scalar-relativistic r2SCAN predicts that an isolated pair of neutral N and Os atoms (lowest electronic state found, head-on collision, by centre-of-mass energy) (remark: not checked against measurements; lacks spin-orbit coupling, which matters here) has a turning-point distance for a collision energy of 1 eV of 1.283 Å, a turning-point distance for a collision energy of 3 eV of 1.250 Å, a turning-point distance for a collision energy of 10 eV of 1.168 Å, a turning-point distance for a collision energy of 30 eV of 1.036 Å and a turning-point distance for a collision energy of 100 eV of 0.847 Å.

scalar-relativistic MP2 predicts that an isolated pair of neutral H and Ga atoms (lowest electronic state found, head-on collision, by centre-of-mass energy) (remark: not checked against measurements) has a turning-point distance for a collision energy of 1 eV of 1.093 Å, a turning-point distance for a collision energy of 3 eV of 1.015 Å, a turning-point distance for a collision energy of 10 eV of 0.856 Å, a turning-point distance for a collision energy of 30 eV of 0.656 Å, a turning-point distance for a collision energy of 100 eV of 0.4356 Å and a turning-point distance for a collision energy of 300 eV of 0.2862 Å.

scalar-relativistic LDA predicts that an isolated Cr⁰–Sr⁰ atom pair (lowest electronic state found, head-on collision, by centre-of-mass energy) (remark: not checked against measurements) has a turning-point distance for a collision energy of 1000 eV of 0.573 Å and a turning-point distance for a collision energy of 3000 eV of 0.3953 Å.

scalar-relativistic PBE0 gives an isolated B⁰–Nb⁰ atom pair (lowest electronic state found, head-on collision, by centre-of-mass energy) (remark: not checked against measurements) a turning-point distance for a collision energy of 1 eV of 1.423 Å, a turning-point distance for a collision energy of 3 eV of 1.354 Å, a turning-point distance for a collision energy of 10 eV of 1.210 Å, a turning-point distance for a collision energy of 30 eV of 1.022 Å, a turning-point distance for a collision energy of 100 eV of 0.792 Å and a turning-point distance for a collision energy of 300 eV of 0.577 Å.

scalar-relativistic ωB97M-V gives an isolated Ge⁰–La⁰ atom pair (lowest electronic state found, head-on collision, by centre-of-mass energy) (remark: not checked against measurements) a turning-point distance for a collision energy of 1 eV of 1.979 Å, a turning-point distance for a collision energy of 3 eV of 1.887 Å, a turning-point distance for a collision energy of 10 eV of 1.704 Å, a turning-point distance for a collision energy of 30 eV of 1.471 Å, a turning-point distance for a collision energy of 100 eV of 1.174 Å and a turning-point distance for a collision energy of 300 eV of 0.909 Å.

scalar-relativistic r2SCAN gives an isolated pair of neutral He and In atoms (lowest electronic state found, head-on collision, by centre-of-mass energy) (remark: not checked against measurements) a turning-point distance for a collision energy of 1 eV of 1.849 Å, a turning-point distance for a collision energy of 3 eV of 1.520 Å, a turning-point distance for a collision energy of 10 eV of 1.200 Å, a turning-point distance for a collision energy of 30 eV of 0.936 Å, a turning-point distance for a collision energy of 100 eV of 0.660 Å and a turning-point distance for a collision energy of 300 eV of 0.4521 Å.

scalar-relativistic CCSD(T) predicts that an isolated pair of neutral Cs and Ta atoms (lowest electronic state found, head-on collision, by centre-of-mass energy) (remark: not checked against measurements; lacks spin-orbit coupling, which matters here; less sure, as one determinant describes the pair poorly) has a turning-point distance for a collision energy of 3 eV of 2.179 Å and a turning-point distance for a collision energy of 10 eV of 1.883 Å.

scalar-relativistic LDA predicts that an isolated Na⁰–In⁰ atom pair (lowest electronic state found, head-on collision, by centre-of-mass energy) (remark: not checked against measurements) has a turning-point distance for a collision energy of 1000 eV of 0.507 Å and a turning-point distance for a collision energy of 3000 eV of 0.3376 Å.

scalar-relativistic PBE0 gives an isolated Pd⁰–Cs⁰ atom pair (lowest electronic state found, head-on collision, by centre-of-mass energy) (remark: not checked against measurements) a turning-point distance for a collision energy of 1 eV of 1.993 Å, a turning-point distance for a collision energy of 3 eV of 1.887 Å, a turning-point distance for a collision energy of 10 eV of 1.701 Å, a turning-point distance for a collision energy of 30 eV of 1.483 Å, a turning-point distance for a collision energy of 100 eV of 1.221 Å and a turning-point distance for a collision energy of 300 eV of 0.984 Å.

scalar-relativistic CCSD(T) gives an isolated Li⁰–Ar⁰ atom pair (lowest electronic state found, head-on collision, by centre-of-mass energy) (remark: not checked against measurements) a turning-point distance for a collision energy of 1 eV of 1.820 Å, a turning-point distance for a collision energy of 3 eV of 1.541 Å, a turning-point distance for a collision energy of 10 eV of 1.246 Å, a turning-point distance for a collision energy of 30 eV of 0.960 Å, a turning-point distance for a collision energy of 100 eV of 0.624 Å and a turning-point distance for a collision energy of 300 eV of 0.4127 Å.

scalar-relativistic LDA predicts that an isolated O⁰–As⁰ atom pair (lowest electronic state found, head-on collision, by centre-of-mass energy) (remark: not checked against measurements) has a turning-point distance for a collision energy of 1000 eV of 0.403 Å and a turning-point distance for a collision energy of 3000 eV of 0.259 Å.

scalar-relativistic CCSD(T) gives an isolated pair of neutral Mn and Rh atoms (lowest electronic state found, head-on collision, by centre-of-mass energy) (remark: not checked against measurements) a turning-point distance for a collision energy of 1 eV of 1.723 Å, a turning-point distance for a collision energy of 3 eV of 1.625 Å, a turning-point distance for a collision energy of 30 eV of 1.245 Å, a turning-point distance for a collision energy of 100 eV of 1.014 Å, a turning-point distance for a collision energy of 300 eV of 0.803 Å and a turning-point distance for a collision energy of 1000 eV of 0.600 Å.

scalar-relativistic MP2 gives an isolated Y⁰–Ir⁰ atom pair (lowest electronic state found, head-on collision, by centre-of-mass energy) (remark: not checked against measurements; less sure, as one determinant describes the pair poorly) a turning-point distance for a collision energy of 1000 eV of 0.712 Å.

scalar-relativistic r2SCAN gives an isolated Mo⁰–Tl⁰ atom pair (lowest electronic state found, head-on collision, by centre-of-mass energy) (remark: not checked against measurements) a turning-point distance for a collision energy of 300 eV of 0.988 Å, a turning-point distance for a collision energy of 1000 eV of 0.742 Å and a turning-point distance for a collision energy of 3000 eV of 0.542 Å.

scalar-relativistic ωB97M-V predicts that an isolated Ni⁰–Rb⁰ atom pair (lowest electronic state found, head-on collision, by centre-of-mass energy) (remark: not checked against measurements) has a turning-point distance for a collision energy of 1000 eV of 0.588 Å and a turning-point distance for a collision energy of 3000 eV of 0.4082 Å.

scalar-relativistic Hartree-Fock predicts that an isolated Sc⁰–Os⁰ atom pair (lowest electronic state found, head-on collision, by centre-of-mass energy) (remark: not checked against measurements) has a turning-point distance for a collision energy of 300 eV of 0.846 Å, a turning-point distance for a collision energy of 1000 eV of 0.625 Å and a turning-point distance for a collision energy of 3000 eV of 0.4451 Å.